First-principles data

orthorhombic Ta$_3$CN (space group No. 62), spin-unpolarized by r²SCAN+rVV10 -> heat of formation -0.76 eV atom⁻¹
cubic CdMn$_3$N (space group No. 221) by r²SCAN -> heat of formation -0.30 eV atom⁻¹
CoTl8O (space group R-3m) by r²SCAN -> heat of formation -0.16 eV atom⁻¹
monoclinic RhAu$_3$Cl$_6$ (space group No. 12) by r²SCAN+rVV10 -> heat of formation -0.55 eV atom⁻¹
orthorhombic AlTh$_2$As (space group No. 63) by r²SCAN -> heat of formation -0.95 eV atom⁻¹
K2CoO3 (space group Cmcm) by r²SCAN+rVV10 -> heat of formation -1.49 eV atom⁻¹
monoclinic lithium metagermanate (space group No. 9) by r²SCAN -> heat of formation -2.10 eV atom⁻¹
monoclinic SnMn$_3$Rb$_2$As$_4$ (space group No. 8) by r²SCAN+rVV10 -> heat of formation -0.54 eV atom⁻¹
CsInI3 (space group Pnma) by r²SCAN+rVV10 -> heat of formation -1.08 eV atom⁻¹
rhombohedral CuPt$_3$NaK (space group No. 160) by r²SCAN -> heat of formation -0.24 eV atom⁻¹
double perovskite IrSm$_2$LiO$_6$ by r²SCAN -> heat of formation -2.58 eV atom⁻¹
AgGdO2 (space group R-3m) by r²SCAN -> heat of formation -2.38 eV atom⁻¹
orthorhombic ZnSr$_2$P$_2$ (space group No. 59) by r²SCAN+rVV10 -> heat of formation -1.12 eV atom⁻¹
orthorhombic TiGeTe$_2$Se (space group No. 62) by r²SCAN+D4 -> heat of formation -0.64 eV atom⁻¹
IrFeCa$_2$O$_6$ double perovskite by r²SCAN -> heat of formation -2.09 eV atom⁻¹
triclinic Ca$_2$S$_2$O$_7$ (space group No. 2) by r²SCANh -> heat of formation -2.36 eV atom⁻¹
cubic FeMgK$_2$H$_6$ (space group No. 225) by r²SCAN -> heat of formation -0.15 eV atom⁻¹
cubic Mn$_2$KF$_6$ (space group No. 225) by GGA-PBE -> heat of formation -2.54 eV atom⁻¹
rhombohedral Pt$_3$Ca$_2$ (space group No. 166) by r²SCAN -> heat of formation -0.86 eV atom⁻¹
beta-tin tetraborate by r²SCAN -> heat of formation -2.37 eV atom⁻¹
cubic cesium hexabromoniobate(V) (space group No. 216) by r²SCAN+rVV10 -> heat of formation -1.30 eV atom⁻¹
orthorhombic VTiO$_4$ (space group No. 65) by r²SCAN -> heat of formation -2.94 eV atom⁻¹
trigonal TlSbO$_3$ (space group No. 147) by r²SCAN+rVV10 -> heat of formation -1.29 eV atom⁻¹
tetragonal Cr$_2$Eu$_3$O$_7$ (space group No. 139) by r²SCAN -> heat of formation -2.95 eV atom⁻¹